| Crystal | Method | Remark | Sample-to-sample standard deviation of the +1/-1 charge-state transition level, between the ground-state sites of each charge [eV] |
|---|---|---|---|
| a-In-Hf-O (In:Hf = 5:1) containing an H_i defect | HISS | a learned potential made the glass; not checked against measurements; some of its traps are shallow in r2SCAN, and may ionise in a larger cell | 0.19 |